DFT results

With SevenNet-l3i5+D3(BJ) (machine-learned potential), we obtain for a 2D slab of monoclinic diarsenic triselenide [P2_1/c, No. 14] (thickness 1 layer) a cleavage energy of 0.41 J/m2.
With r2SCAN+D3(BJ), we obtain for a sheet of NbWSe4 [Cm] (2 layers) a cleavage energy of 0.51 J/m2.
With PBE+D3(BJ), we obtain for a 2D slab of monoclinic MoReS2Te2 [Cm, No. 8] (thickness 1 layer) a cleavage energy of 0.65 J/m2.
With PBE+D3(BJ), we obtain for a 2D slab of monoclinic Bi2Sb2Se3Te3 [Cm, No. 8] (2 monolayers) a cleavage energy of 0.47 J/m2.
With optB88-vdW, we obtain for a 2D slab of hexagonal TiSSe [P6_3mc, No. 186] (2 monolayers) a cleavage energy of 0.38 J/m2.
Calculations on a 2D slab of monoclinic ZrPtSe2Te2 [Pm, No. 6] (2 monolayers) with PBE+D3(BJ) yield a cleavage energy of 0.62 J/m2.
With LDA, we obtain for a 2D slab of rhombohedral InGaSe2 [R3m, No. 160] (2 monolayers) a cleavage energy of 0.17 J/m2.
Calculations on a 2D slab of monoclinic BiSb3Te6 [Cm, No. 8] (2 monolayers) with PBE+D3(BJ) yield a cleavage energy of 0.47 J/m2.
With r2SCAN+D3(BJ), we obtain for a sheet of α-AgF2 [Pbca] (4 layers) a cleavage energy of 0.70 J/m2.
With LDA, we obtain for a 2D slab of monoclinic Mo4S5SeTe2 [Cm, No. 8] (2 monolayers) a cleavage energy of 0.32 J/m2.
Calculations on a sheet of MoSTe [Cm] (2 layers) with PET-OMAD-S+D3(BJ) (machine-learned potential) yield a cleavage energy of 0.91 J/m2.
With PET-OMat-S+D3(BJ) (machine-learned potential), we obtain for a sheet of BiSbTe3 [R3m] (1 layer) a cleavage energy of 0.39 J/m2.
Calculations on a 2D slab of monoclinic In3TeSeS [Cm, No. 8] (3 monolayers) with PBE+D3(BJ) yield a cleavage energy of 0.29 J/m2.
With PET-MAD-S 1.6+D3(BJ) (machine-learned potential), we obtain for a 2D slab of monoclinic W2SSe3 [C2/m, No. 12] (thickness 1 layer) a cleavage energy of 0.43 J/m2.
Calculations on a sheet of InSe [R3m] (3 layers) with PBE+D3(BJ) yield a cleavage energy of 0.32 J/m2.
Calculations on a 2D slab of trigonal InAl2P3 [P3m1, No. 156] (thickness 1 layer) with rVV10 yield a cleavage energy of 0.91 J/m2.
Calculations on a 2D slab of monoclinic Ga4TeSe3 [Cm, No. 8] (2 monolayers) with r2SCAN+D3(BJ) yield a cleavage energy of 0.25 J/m2.
With optB88-vdW, we obtain for a 2D slab of monoclinic NbSnS4 [P2/m, No. 10] (2 monolayers) a cleavage energy of 0.40 J/m2.
Calculations on a sheet of WSSe [P-3m1] (2 layers) with PET-OMAD-S+D3(BJ) (machine-learned potential) yield a cleavage energy of 0.95 J/m2.
Calculations on a 2D slab of alpha-germanium(II) selenide (thickness 1 layer) with rev-vdW-DF2 (remark: doubtful) yield a cleavage energy of 0.46 J/m2.
With LDA, we obtain for a 2D slab of rhombohedral MnBiSbTe4 [R3m, No. 160] (2 monolayers) a cleavage energy of 0.27 J/m2.
Calculations on a 2D slab of tetragonal Li4OI2 [I4/mmm, No. 139] (2 monolayers) with MACE-MPA-0+D3(BJ) (machine-learned potential) yield a cleavage energy of 0.50 J/m2.
With LDA, we obtain for a 2D slab of orthorhombic CoCrS2Br2 [Pmm2, No. 25] (thickness 1 layer) a cleavage energy of 0.23 J/m2.
With PBE+D3(BJ), we obtain for a 2D slab of trigonal GeSSe [P3m1, No. 156] (2 monolayers) a cleavage energy of 0.36 J/m2.
With PBE+D3(BJ), we obtain for a 2D slab of monoclinic TiSn2S6 [C2/m, No. 12] (thickness 1 layer) a cleavage energy of 0.36 J/m2.
Calculations on a sheet of WS2 [P63/mmc] (2 layers) with r2SCAN+rVV10 yield a cleavage energy of 0.39 J/m2.
Calculations on a 2D slab of monoclinic WMoS2Se2 [Pm, No. 6] (2 monolayers) with r2SCAN+D3(BJ) yield a cleavage energy of 0.50 J/m2.
Calculations on a 2D slab of monoclinic ScVAs2Br2 [Pm, No. 6] (2 monolayers) with PBE+D3(BJ) yield a cleavage energy of 0.44 J/m2.
Calculations on a 2D slab of monoclinic WSeTe [Pm, No. 6] (2 monolayers) with PBE+D3(BJ) yield a cleavage energy of 0.60 J/m2.
Calculations on a sheet of BN [P-6m2] (4 layers) with rev-vdW-DF2 yield a cleavage energy of 0.39 J/m2.
Calculations on a 2D slab of rhombohedral niobium(IV) selenide [R-3m, No. 166] (3 monolayers) with optB88-vdW yield a cleavage energy of 0.43 J/m2.
Calculations on a 2D slab of orthorhombic Bi4O4Cl3Br [Amm2, No. 38] (thickness 1 layer) with PBE+D3(BJ) yield a cleavage energy of 0.38 J/m2.